DFT results

Formula  Space group  System  Method  Remark  Result
ordered GeSe0.75S0.25  P-1  Si_Se, ordered alloy, site 2i (3 × Ge, avg. 2.57 Å), optimal growth for this defect, Δμ(Si) = -1.06 eV, Δμ(Se) = -0.48 eV vs. pure elements  r2SCAN+rVV10 with HSE06 band edges  not checked against measurements  formation energy with Fermi level at valence band top (charge +4) 2.67 eV; formation energy with Fermi level at valence band top (charge +3) 2.77 eV; formation energy with Fermi level at valence band top (charge +2) 2.77 eV; formation energy with Fermi level at valence band top (charge +1) 3.38 eV; formation energy with Fermi level at valence band top (charge 0) 3.21 eV; formation energy with Fermi level at valence band top (charge -1) 3.74 eV
amorphous In-Ga oxide (In:Ga = 2:1)  -  O atom (bonded to 3 In and 1 Ga; 3.09 Å from the defect) (the higher in shift of 2 such) at an O vacancy holding one H (charge +1; as H on metal; the missing O was bonded to 2 In and 1 Ga; nearest metals Ga at 1.9 Å, In at 2.1 Å, In at 2.7 Å, In at 3.3 Å and In at 3.5 Å)  r2SCAN  not checked against measurements; a learned potential made the glass; without the cell's charged background, about 0.2 eV higher per unit of positive charge; with the core hole its sign may differ  initial-state O 1s binding-energy shift (relative to its element's mean in the defect-free film) 0.25 eV; initial-state O 1s binding-energy shift (relative to the same atom without the defect) 0.03 eV